Crystal  Symmetry  System  Theory  Theoretical Eg^dir [eV]  measured
hexagonal AgF(10-10) surface  P6_3/mmc  7.9-Å-thick slab  HSE06  1.580  bulk AgF (Fm-3m): smallest direct gap = 4.63 eV (single crystal, direct transition at zone centre)
monoclinic Sn3Zr2Se10  C2/m  2D sheet, N = 2 layers  HSE06+D3  1.607  -
MgZn2S2Te  Imm2  (100) surface, 6.0 Å film  HISS  2.902  -
monoclinic Si2GeSn(100) surface  P2/m  slab thickness 6.7 Å, H-passivated  HISS+SOC  1.183  -
monoclinic NaHClBr  Cm  -  HSE06  5.759  -
tetragonal Rb2GeBr2I2(001) surface  I4/mmm  9.1-Å-thick slab  HSE06  1.754  -
rhombohedral Al3Ga2As2Sb3(11-20) surface  R3m  8.4-Å-thick slab  HSE06  1.833  -
orthorhombic MoO2Cl2  Pmc2_1  2D sheet, 1 layer thick  HISS+SOC  3.779  -